Compound & Space group & Method & E_f [eV/atom] \\
\hline
palladium bismuth selenide Pd8Bi2Se & Immm & r²SCAN & -0.19 \\
Zn2CoAsO6 & C2/c & r2SCAN+U & -1.53 \\
francium thallium antimonide FrTlSb & C2/m & r2SCAN+rVV10 & -0.35 \\
calcium hafnium bromide CaHfBr6 & P-31m & r2SCAN+rVV10 & -1.80 \\
La-Ni-Ru-In compound La6NiRuIn2 & R-3 & r²SCAN & -0.39 \\
nickel rhodium sulfide Ni2RhS4 & Imma & r²SCAN & -0.54 \\
Mn-Ir compound Mn2Ir & Cmcm & r²SCAN & -0.41 \\
Sc-Au-Zn compound Sc2AuZn3 & Fmmm & r²SCAN & -0.54 \\